Calculated properties

At the LAK level, AlInN10Sc8 (P2/m) (remark: doubtful: it includes the strain energy of another functional's geometry) shows a ΔE_mix vs. R-3m Sc4InN5 and R-3m Sc4AlN5 of 14.56 meV atom⁻¹.